{"formula": "Sn₂S₃Se", "case": "sheet", "xc": "rSCAN", "remark": "doubtful: the cells may differ in a second way, such as a distortion that only some of them made, so their differences needn't come from the stated change", "ionization energy [eV]": 6.9}
{"formula": "Ga₂Sb₂S₃Te₂Se", "case": "sheet", "xc": "PBE", "remark": "doubtful", "ionization energy [eV]": 4.7}
{"formula": "Ge2S3Se", "case": "sheet", "xc": "PBEsol", "remark": "doubtful", "ionization energy [eV]": 5.8}
{"formula": "GeBi₂Te₄", "case": "sheet", "xc": "r2SCAN", "remark": "doubtful", "ionization energy [eV]": 5.4}
{"formula": "BiSbTe₃", "case": "sheet", "xc": "PBE+D3(BJ)", "ionization energy [eV]": 5.1}
{"formula": "W₂Se₃Te", "case": "sheet, biaxially strained in plane by +1.6%", "xc": "HSE06", "remark": "doubtful", "ionization energy [eV]": 5.2}
{"formula": "TiSSe", "case": "sheet, on the lattice of ZrSSe", "xc": "PBE", "remark": "doubtful", "ionization energy [eV]": 5.9}
{"formula": "Sb2Te3", "case": "sheet, +1.6% uniaxial strain along a shortest lattice vector, other dimensions held", "xc": "PBEsol", "ionization energy [eV]": 5.0}
{"formula": "Bi2SeTe2", "case": "sheet", "xc": "PBE", "ionization energy [eV]": 5.5}
{"formula": "MoSe2", "case": "sheet", "xc": "HSE06@PBE", "ionization energy [eV]": 5.5}
{"formula": "Sb₂Se₃", "case": "sheet, biaxially strained in plane by +2%", "xc": "PBEsol+D3", "ionization energy [eV]": 5.2}
{"formula": "CrSBr", "case": "sheet, -2.4% uniaxial strain in its plane, at right angles to a shortest lattice vector", "xc": "PBE", "ionization energy [eV]": 5.8}